DFT results

cubic rubidium oxide (111)/orthorhombic barium titanate (100) junction by r²SCAN+rVV10 with HSE06 band edges => valence offset (film less substrate) 2.02 eV, conduction offset (film less substrate) 1.25 eV
orthorhombic germanium monosulfide (100)/trigonal tellurium(10-10) junction by r²SCAN+rVV10 with HSE06 band edges => valence offset (film less substrate) -0.46 eV, conduction offset (film less substrate) 0.81 eV
tetragonal hafnium oxide (001)/tetragonal manganese(II) fluoride (100) junction by r²SCAN+rVV10 with HSE06 band edges => valence offset (film less substrate) -0.45 eV, conduction offset (film less substrate) 1.04 eV
I4/m Ga2Te5(101) on Pnma BaCu2Se2(100) by r²SCAN+rVV10 with HSE06 band edges => valence offset (film less substrate) -0.37 eV, conduction offset (film less substrate) -0.57 eV
P4mm BaTiO3(110) on P-4m2 InGaP2(100) [zincblende (110)] by r²SCAN+rVV10 with HSE06 band edges => valence offset (film less substrate) -3.10 eV, conduction offset (film less substrate) -1.60 eV
Pm-3m Mg3NF3(100) on F-43m HfPdSn(100) by r²SCAN+rVV10 with HSE06 band edges => valence offset (film less substrate) -2.37 eV, conduction offset (film less substrate) 2.53 eV
cubic indium phosphide (110)/orthorhombic gadolinium aluminate (100) junction by r²SCAN+rVV10 with HSE06 band edges (remark: 4f levels left out) => valence offset (film less substrate) 2.75 eV, conduction offset (film less substrate) -2.70 eV
orthorhombic scandium(III) selenide (001)/orthorhombic molybdenum trioxide (100) junction by r²SCAN+rVV10 with HSE06 band edges => valence offset (film less substrate) 2.97 eV, conduction offset (film less substrate) 1.02 eV